Calculated properties

Calculations on a neutral aluminum monovacancy (next to 2 Cu and 5 Pt) in rhombohedral Pt3CuAl4 (space group R3) (32-atom cell) with DFT (PBEsol) (remark: doubtful) yield a density of states N(E) averaged over approximately EF ± 0.4 eV of 0.166 states/eV per atom.
Calculations on orthorhombic CoWP (space group Pnma) with revPBE yield a density of states N(E) averaged over approximately EF ± 0.4 eV of 0.617 states/eV per atom.
With DFT (r2SCAN), we obtain for substitutional lanthanum on the titanium site in antiperovskite Ti3AlC (1 in 24) a density of states N(E) averaged over approximately EF ± 0.4 eV of 0.614 states/eV per atom.
With DFT (r2SCAN), we obtain for a neutral platinum monovacancy (next to 1 Se and 5 Te) in monoclinic Pt3Se2Te4 (space group Cm) (27-atom cell) (remark: doubtful: the average over energy may be far from the value at the Fermi level itself, and can even change the other way) a density of states N(E) averaged over approximately EF ± 0.4 eV of 0.272 states/eV per atom.
Calculations on orthorhombic Hf2ZrNbO8 (space group C222) with DFT (r2SCAN) yield a density of states N(E) averaged over approximately EF ± 0.4 eV of 0.314 states/eV per atom.
Calculations on orthorhombic Ag2CuSn (space group Pmm2) with revPBE yield a density of states N(E) averaged over approximately EF ± 0.4 eV of 0.274 states/eV per atom.
With DFT (PBEsol), we obtain for a neutral Hf-on-W antisite in HfWO4 (space group P4/mmm) (24-atom cell) a density of states N(E) averaged over approximately EF ± 0.4 eV of 0.497 states/eV per atom.
With DFT (r2SCAN), we obtain for rock-salt TaC (space group Fm-3m) (remark: doubtful) a density of states N(E) averaged over approximately EF ± 0.4 eV of 0.302 states/eV per atom.
Calculations on monoclinic ZrTi3Si4 (space group Pm) with DFT (r2SCAN) yield a density of states N(E) averaged over approximately EF ± 0.4 eV of 0.363 states/eV per atom.
Calculations on PtTe (space group R-3m) with DFT (PBE) yield a density of states N(E) averaged over approximately EF ± 0.4 eV of 0.483 states/eV per atom.
With DFT (PBE), we obtain for orthorhombic ZnAgZr4 (space group Cmmm) a density of states N(E) averaged over approximately EF ± 0.4 eV of 0.919 states/eV per atom and an enthalpy of mixing ΔH_mix from the I4/mmm end members ZnZr2 and AgZr2 of 15.40 meV atom⁻¹.
Calculations on trigonal tungsten semicarbide (space group P-31m) with DFT (PBEsol) yield a density of states N(E) averaged over approximately EF ± 0.4 eV of 0.546 states/eV per atom.
Calculations on monoclinic Mn2Fe5Co (space group C2/m) with DFT (PBEsol) yield a density of states N(E) averaged over approximately EF ± 0.4 eV of 1.185 states/eV per atom, a spin polarization P close to the Fermi level of 34.76 %, a highest spin moment of any atom of 2.241 Bohr magnetons and an enthalpy of mixing ΔH_mix from the R-3m end members MnFe3 and MnCo3 of -4.742 meV atom⁻¹.
With GFN1-xTB (tight binding), we obtain for Si substituting for B (site 6 of 8) in B8N7P (space group Pm) (6.25% Si) (remark: doubtful: this method may have relaxed the cell to another structure than the given one) a density of states N(E) averaged over approximately EF ± 0.4 eV of 0.092 states/eV per atom.
Calculations on PbPd2As2 (space group P4/nmm) with SCAN yield a density of states N(E) averaged over approximately EF ± 0.4 eV of 0.443 states/eV per atom.
With DFT (PBEsol), we obtain for V substituting for Nb (site 1 of 5) in Ta3Nb5N8 (space group Pm) (1 in 10) a density of states N(E) averaged over approximately EF ± 0.4 eV of 0.208 states/eV per atom.
Calculations on monoclinic NiPtAs4 (space group P2_1/c) with PW91 yield a density of states N(E) averaged over approximately EF ± 0.4 eV of 0.233 states/eV per atom and an enthalpy of mixing ΔH_mix from the Pa-3 end members PtAs2 and NiAs2 of 14.41 meV atom⁻¹.
Calculations on C substituting for N in HfTiN2 (space group P-3m1) (25% C) with DFT (PBEsol) yield a density of states N(E) averaged over approximately EF ± 0.4 eV of 0.319 states/eV per atom.
Calculations on monoclinic BaThTe4 (space group C2/m) with DFT (r2SCAN) yield a density of states N(E) averaged over approximately EF ± 0.4 eV of 0.119 states/eV per atom.
With DFT (PBEsol), we obtain for orthorhombic Ag3Cd3Sn2 (space group Pmm2) a density of states N(E) averaged over approximately EF ± 0.4 eV of 0.325 states/eV per atom, a Voigt–Reuss–Hill shear modulus of 11.95 GPa and an E_Hill of 33.84 GPa.
With TPSS, we obtain for substitutional tungsten on the titanium site in orthorhombic ZrTiPb2 (space group Pmma) (12.5% W) a density of states N(E) averaged over approximately EF ± 0.4 eV of 0.707 states/eV per atom.
With DFT (PBE), we obtain for substitutional carbon on the nitrogen site in hexagonal Ti2NCl (space group P-6m2) (1 in 9) a density of states N(E) averaged over approximately EF ± 0.4 eV of 0.619 states/eV per atom.
With DFT (LDA), we obtain for rhombohedral RuNiGe4 (space group R-3m) a density of states N(E) averaged over approximately EF ± 0.4 eV of 0.464 states/eV per atom.
Calculations on trigonal HfMoCN (space group P3m1) with DFT (PBEsol) yield a density of states N(E) averaged over approximately EF ± 0.4 eV of 0.366 states/eV per atom.